Computed values

1. ordered TiTa0.5Nb1.5 in P-1: r2SCAN meta-GGA states at the Fermi level per eV per atom of its element (Ti 3d) 1.53, states at the Fermi level per eV per atom of its element (Ta 5d) 1.03, states at the Fermi level per eV per atom of its element (Nb 4d) 1.04